At the HSE level, interstitial F in amorphous Ga-Zn oxide (Ga:Zn = 1:5) (at a site where it rests at charge -1 as a fluoride ion, with F bonded to Zn at 2.01 Å, Zn at 2.09 Å, Zn at 2.14 Å, Fermi level at the conduction band minimum, against ½F2) (remark: a learned potential made the glass; not checked against measurements; one site in one model) shows a defect formation energy, q = -1 of -3.36 eV. At the GGA-PBEsol level, L12 Ni3Ge (space group Pm-3m) (r2SCAN structure) shows an average Fermi velocity of 1.76 ×10⁵ m/s. According to r²SCAN, polar orthorhombic (Pca21) HfO2 ((101) film at +2% biaxial strain, uniform polarization reversal through the tetragonal structure) (remark: not checked against measurements) has a barrier height for polarization switching of 61.3 meV per formula unit and a half the switched polarization along c of 46.5 μC cm⁻². At the r2SCAN on HSE06 geometries level, Ag on Zn's site in wurtzite ZnO (space group P63mc) (charge 0, spin 1/2, about C3v symmetry, nucleus: Zn with 4 O at 1.95 to 1.98 Å, 3.23 Å from the atom with the most spin, mean of 3 alike) shows a C_Q(⁶⁷Zn) of 2.65 MHz and a local spin population from Voronoi analysis of 0.006 electrons. At the transition-state theory on rev-vdW-DF2//r2SCAN+rVV10 level, the reaction O-H* + Ru(EtCp)2 → O-Ru(EtCp)* + EtCpH (Ru(EtCp)2 = bis(ethylcyclopentadienyl)ruthenium) at a full inhibitor layer of acetic acid (bound by AcOH + OH* → C2H3O2* + H2O; 4.1 per nm²), less one molecule per cell, on a-TiO2 slab with 4.1 surface OH per nm² (1.46 nm² surface unit cell, gas-phase pressure of 10 Pa) (remark: not checked against measurements; an unconfirmed saddle; one patch of a glass that a learned potential made; the separated products may be too high; with estimated vibrations) shows a log10 of the site-normalized net reaction rate in s⁻¹ at 150 °C, with competing channels neglected of -15.3, a log10 of the site-normalized net reaction rate in s⁻¹ at 250 °C, with competing channels neglected of -13.1 and a log10 of the site-normalized net reaction rate in s⁻¹ at 350 °C, with competing channels neglected of -11.0. At the r2SCAN+rVV10 level, Hf0.5Zr0.5O2 (polar orthorhombic, No. 29) doped with Gd and Ta on 6.25% and 6.25% of the cation sites respectively (zero external stress, one special quasi-random Hf14Zr14Gd2Ta2O64 cell, domain-wall-free switching with interchange of the spacer and polar layers) (remark: not checked against measurements) shows an end-point energy difference of the switching path (final minus initial) at fixed dopant arrangement of -2.9 meV per formula unit and a half the switched polarization along c of 53.4 μC cm⁻². According to PBEsol (partly with r2SCAN force constants) + T-matrix and Boltzmann transport, Pt on Si's site in 4H-SiC (space group P63mc) (4H polytype, hexagonal (h) Si site, charge +2, no free-carrier scattering, 1e20 defects/cm³, averaged over directions) (remark: the same calculation in r2SCAN missed its lab check on dopants that give free carriers; from a small supercell, whose images affect the defect strongly) has a κ_L (300 K, defect mass perturbation only) of 130 W/m·K. According to HSE06-D3(BJ)//r2SCAN+rVV10, the reaction O-H* + MoO2Cl2 → O-MoO2Cl* + HCl on Si(100)-2×1 fully covered by H–Si–Si–OH dimers with the same orientation along the row (surface cell area 1.18 nm²) (remark: not checked against measurements) has a reaction energy before product desorption, relative to the separated reactants of -0.45 eV, a reaction energy including product desorption, relative to the separated reactants of -0.34 eV and a product desorption energy of 0.11 eV. At the HSE06-D3(BJ)//r2SCAN+rVV10 with a CCSD(T) cluster correction level, the etch step (*N)3Si(NH2) + HF(g) + H2O(g) → (*N)2SiF(NH2) + *NH + H2O(g) (HF breaking the Si-N back bond, with H2O as the proton's relay) on non-crystalline Si3N4 with surface concentrations [NH2] = 4.3 nm⁻² and [NH] = 4.3 nm⁻² (Si site with initial Si-N bond lengths of 1.72, 1.75, 1.77 and 1.77 Å, cleavage of the 1.77 Å bond, 1.16 nm² surface cell) (remark: not checked against measurements; its edge-sharing tetrahedra may be unusually reactive; one patch of a glass that a learned potential made; one site of one small amorphous model; the surface is metastable, as it has a lower form) shows an energy of reaction for infinitely separated reactants and products of -1.10 eV, a reaction energy before product desorption (relative to isolated reactants) of -1.49 eV and a desorption energy of the gas-phase product of 0.40 eV. At the HSE06 on r2SCAN geometries level, an O atom (bonded to 1 Ga and 2 Zn; 3.30 Å from the defect) at an O vacancy (charge +2; the missing O was bonded to 1 In and 2 Ga; nearest metals In at 2.1 Å, Ga at 2.6 Å, Ga at 2.7 Å, Ga at 2.8 Å and Zn at 3.0 Å) in amorphous form of InGaZnO4 (remark: such values missed their lab check; a learned potential made the glass; includes a lasting rearrangement of the glass) shows a ¹⁷O quadrupole coupling C_Q (eQV_zz/h) of 4.99 MHz. According to HSE06 on r2SCAN geometries, an In atom (neighbours O at 2.11, 2.14, 2.15, 2.27 and 2.53 Å; H at 1.87 Å; nearest metal Zn at 2.95 Å; 1.87 Å from the defect) at an O vacancy holding one H (charge 0; as H on metal; the missing O was bonded to 2 In, 1 Ga and 1 Zn; nearest metals Zn at 1.9 Å, Ga at 2.0 Å, In at 2.1 Å, In at 2.2 Å and Ga at 3.7 Å) in amorphous In-Ga-Zn oxide (In:Ga:Zn = 3:1:2) (remark: not checked against measurements; a learned potential made the glass; it may ionize in a larger cell; this method's Ga and In couplings were 30 to 70% too small in two measured radicals; the isotropic part lacks core polarization; this form is never the stable one in HSE06) has an A_iso(¹¹⁵In) of 337 MHz, a smallest-magnitude eigenvalue of the In-115 hyperfine matrix of 323 MHz, an intermediate-magnitude principal value of the ¹¹⁵In hyperfine tensor of 324 MHz and a principal ¹¹⁵In hyperfine coupling constant of greatest magnitude of 363 MHz. According to r2SCAN+rVV10, one H2O molecule in low-density non-crystalline SiO2 (single-cell bottleneck, center-to-nearest-atom distance 3.12 Å in the pristine glass, closest approach 2.25 Å between H and O, evaluated at the transition state) (remark: the glass is a bond-switching model; a lower path may be missing) has a harmonic vibrational frequency of the guest's highest mode with the glass atoms frozen of 3870 cm-1, a harmonic vibrational frequency of the guest's 2nd highest mode with the glass atoms frozen of 3760 cm-1, a harmonic wavenumber ν̃ of the 3rd highest guest mode in a rigid glass matrix of 1600 cm-1, a 4th highest harmonic frequency of the guest (host atoms fixed) of 290 cm-1, a 5th highest harmonic frequency of the guest (host atoms fixed) of 230 cm-1 and a 6th highest harmonic frequency of the guest (host atoms fixed) of 170 cm-1. According to detailed balance with unit sticking on optB88-vdW//rev-vdW-DF2, NiCp(NO) adsorbed on Ni-terminated δ-Ni2Si(100) (axes b < a < c) (remark: the same calculation in rev-vdW-DF2 missed its lab check on binding energies) has a lg(k_des/s⁻¹) at T = 200 °C of -12.7, a lg(k_des/s⁻¹) at T = 300 °C of -7.4 and a lg(k_des/s⁻¹) at T = 400 °C of -3.8. According to HSE, an N dangling bond (backed by two Si) near the interface of nitrided SiO2 on Si0.75Ge0.25(110) strained to Si (d_int = 0.2 Å (in Si0.75Ge0.25, from interface #2)) (remark: one site in one model; the defect moves or rebonds away from this site; this method failed its lab check on Si and SiC) has an E(+1/0) − E_V, with E_V of Si0.75Ge0.25 of 0.35 eV, an energy from the +1/0 defect transition level up to the Si0.75Ge0.25 CBM of 0.54 eV, a trap energy E_T − E_V for the +1/0 transition, with respect to the a-SiO2 valence band of 4.25 eV and a (+1/0) charge transition level below the CBM of amorphous SiO2 of 3.22 eV. At the RPBE//rev-vdW-DF2 level, CHCN adsorbed on the Si-terminated NiSi2(111) surface (remark: the same calculation in rev-vdW-DF2 missed its lab check) shows a formation energy relative to CH4(g), NH3(g) and H2(g) of 4.29 eV. At the HSE06 ΔSCF on r2SCAN+rVV10 geometries level, a surface O atom (bonded to 3 Al; accepting an H bond from O; 2.9 Å below the adsorbate-free surface's top heavy atom) beside intact adsorbed TiI4 on amorphous Al2O3 surface with OH at an areal density of 7.2 nm⁻² (at a coverage of 0.90/nm²) (remark: its lab check passed, but had no case like this; one small patch, and a learned potential made the glass; the surface is metastable, as it has a lower form; partly dissociated, with a bond stretched by over 18%; a bond of the surface opens) shows an E_B(O 1s) (adsorbate-free surface E_vac = 0, calibrated to one experimental line) of 535.92 eV and an oxygen 1s core-electron binding energy shift (ΔCEBE) from the same level in the substrate of -0.07 eV. At the r2SCAN on r2SCAN+rVV10 geometries level, a C atom (bonded to 2 H, O and C; one of 4 alike) of intact adsorbed Si(OEt)4 on adsorbate-free Ru (0001) facet (at a coverage of 0.99/nm²) (remark: the hole is probably overscreened in this small cell) shows an atoms-in-molecules (AIM) charge on C with the core vacancy present and its charge counted of -0.62 e and an adsorbate Bader electron gain in the core-hole state (overstates charge transfer) of 0.52. According to rev-vdW-DF2, Cu(111) with adsorbed Si2H6 and no other surface species or termination layer (molecularly adsorbed at 1.14 per nm²) (remark: the same calculation in r2SCAN+rVV10 missed its lab check; partly dissociated, with a bond stretched by over 18%; at best metastable, as a reacted form is lower in r2SCAN+rVV10) has an energy of adsorption, negative when adsorption is favorable of -1.03 eV. At the rev-vdW-DF2 level, the reaction Al(iPr-amd)(CH3)* → Al(CH3)* + iPr-amd* on Al/Ni-terminated NiAl(110) (iPr-amd: N,N'-diisopropylacetamidinate) (remark: this method puts whole depositions too far uphill) shows an energy change of the surface reaction, each species adsorbed on its own of 0.42 eV. According to ωB97M-V//r2SCAN+rVV10 with a CCSD(T) cluster correction, the reaction Si-H* + AlMe3 → Si-AlMe2* + CH4 (ligand exchange on a hydrogen-ended surface) on Si0.5Ge0.5(100)-(2×1), with one H on each dimer atom (1.22 nm² cell) (remark: not checked against measurements; one random arrangement of the alloy) has an adsorption energy before reaction (negative if bound) of -0.56 eV, an E_rxn (separated products vs. separated reactants) of -0.73 eV, an energy of the adsorbed products relative to the separated reactants, before desorption of -0.94 eV and an E_des of the gaseous product of 0.22 eV. At the LAK level, Ni2In3 (space group P-3m1) (remark: not checked against measurements) shows a Fermi surface area (both spin channels included) of 19.9 Å⁻², an average Fermi velocity of 8.07 ×10⁵ m/s and a density of states at the Fermi level of 0.301 states/(eV atom). At the rev-vdW-DF2//r2SCAN+rVV10 level, the reaction O-H* + SiH3(NiPr2) → O-SiH3* + HNiPr2 (first ligand exchange) on Ge(100)-(2×1) with OH-Ge-Ge-H dimers, all oriented the same way along the row (1.28 nm² supercell) (remark: not checked against measurements; the by-product is still bonded) shows an energy of the adsorbed products relative to the separated reactants, before desorption of -0.50 eV. According to r²SCAN, an Bi atom dissolved interstitially in amorphous Al2O3 (total cell charge +1, mean over cells of the lowest-energy site) (remark: a learned potential made the glass) has a Bader charge on the Bi atom of 0.69 e and a net spin magnetization of 0 μB. At the B2GP-PLYP-D3(BJ)//ωB97X-D3(BJ) level, the gas-phase ion-pair formation e⁻ + MgCl(NHtBu) → MgCl⁻ + NHtBu⁺ (rearranged) + e⁻ (remark: not checked against measurements) shows a minimum energy thermochemically required for the reaction at 0 K of 6.71 eV.